Computed values

HSE06 gives γ-selenium(IV) oxide in #26 a calculated Eg^dir of 5.28 eV and a calculated energy gap including spin-orbit interaction of 5.10 eV. r²SCAN gives Ca2Cu3Si5 in #72 a NN Cu–Si separation of 2.35 angstrom and a NN Ca–Si separation of 2.99 angstrom. r²SCAN gives Ba3CaAm2O9 in P-3m1 a ΔE to next VB (same spin) of 0.11 eV. r²SCAN gives Sc3NiPt2 in #123 an enthalpy of formation of -1.03 eV/atom.